Computed values

At the r2SCAN+SOC level, a Bi substitutional on Sb (Bi_Sb) in BaSbAs2 [C2/m] (1/8 substitution) shows a density of states within about 0.4 eV of the Fermi energy of 0.102 states/eV per atom.
At the DFT (r2SCAN) level, SrCaN4 [C2] shows a density of states within about 0.4 eV of the Fermi energy of 0.452 states/eV per atom.